Simulation summary

With r2SCAN+SOC, we obtain for substitutional Sn on the Al site (Sn_Al) in Rh₃Ga₂Al₂ [R3̄m] (1 in 8) a density of states within about 0.4 eV of the Fermi energy of 0.387 states/eV per atom.
Calculations on PuPt2 [Fd-3m] with HISS yield a density of states within about 0.4 eV of the Fermi energy of 0.741 states/eV per atom, a spin polarization near the Fermi level of 58.14 % and a highest spin moment of any atom of 5.004 μ_B.